{"formula": "amorphous InGaZnO4 with a low mass density of 5.53 g cm⁻³", "case": "O atom (bonded to 1 In and 3 Zn; 3.54 Å from the defect) at an O vacancy (charge +2; the missing O was bonded to 1 Ga and 2 Zn; nearest metals Zn at 2.2 Å, Ga at 2.3 Å, Zn at 2.5 Å, Zn at 3.1 Å and Ga at 3.7 Å)", "xc": "LAK on r²SCAN geometries", "remark": "such values missed their lab check; a learned potential made the glass", "quadrupole coupling C_Q of ¹⁷O [MHz]": 2.55}